{"compound": "Ba2Zn4Ga3Al", "space_group": "P-4m2", "method": "DFT-r2SCAN", "reflectance (450 nm) [%]": 55, "reflectance (550 nm) [%]": 54, "reflectance (633 nm) [%]": 50, "reflectance (650 nm) [%]": 50}
{"compound": "MgZn2In", "space_group": "#38", "method": "DFT-r2SCAN", "reflectance (450 nm) [%]": 83, "reflectance (550 nm) [%]": 82, "reflectance (633 nm) [%]": 79, "reflectance (650 nm) [%]": 79}
{"compound": "LiCu2Ge", "space_group": "#225", "method": "DFT-r2SCAN", "reflectance (450 nm) [%]": 40, "reflectance (550 nm) [%]": 12, "reflectance (633 nm) [%]": 80, "reflectance (650 nm) [%]": 84}
{"compound": "AgCuSn2Se4", "space_group": "#42", "method": "r2SCAN+rVV10", "reflectance (450 nm) [%]": 28, "reflectance (550 nm) [%]": 35, "reflectance (633 nm) [%]": 35, "reflectance (650 nm) [%]": 36}
{"compound": "NaYPd6O8", "space_group": "#200", "method": "DFT-r2SCAN", "reflectance (450 nm) [%]": 34, "reflectance (550 nm) [%]": 30, "reflectance (633 nm) [%]": 46, "reflectance (650 nm) [%]": 46}
{"compound": "YFePd6", "space_group": "#123", "method": "DFT-r2SCAN", "reflectance (450 nm) [%]": 58, "reflectance (550 nm) [%]": 52, "reflectance (633 nm) [%]": 50, "reflectance (650 nm) [%]": 51}
{"compound": "telluronevskite (Bi3TeSe2)", "method": "r2SCAN+rVV10", "reflectance (450 nm) [%]": 64, "reflectance (550 nm) [%]": 60, "reflectance (633 nm) [%]": 55, "reflectance (650 nm) [%]": 55}
{"compound": "LaPdSn3", "space_group": "#107", "method": "DFT-r2SCAN", "reflectance (450 nm) [%]": 59, "reflectance (550 nm) [%]": 59, "reflectance (633 nm) [%]": 60, "reflectance (650 nm) [%]": 60}
{"compound": "Ti4Fe", "space_group": "I4/mmm", "method": "DFT-r2SCAN", "reflectance (450 nm) [%]": 54, "reflectance (550 nm) [%]": 55, "reflectance (633 nm) [%]": 54, "reflectance (650 nm) [%]": 53}
{"compound": "YMg2Bi2", "space_group": "#164", "method": "r2SCAN+rVV10", "reflectance (450 nm) [%]": 39, "reflectance (550 nm) [%]": 40, "reflectance (633 nm) [%]": 39, "reflectance (650 nm) [%]": 39}
{"compound": "NbRuRhGe", "space_group": "#119", "method": "DFT-r2SCAN", "reflectance (450 nm) [%]": 57, "reflectance (550 nm) [%]": 54, "reflectance (633 nm) [%]": 55, "reflectance (650 nm) [%]": 55}
{"compound": "Sc6C2NSe3", "space_group": "#12", "method": "DFT-r2SCAN", "reflectance (450 nm) [%]": 35, "reflectance (550 nm) [%]": 37, "reflectance (633 nm) [%]": 35, "reflectance (650 nm) [%]": 35}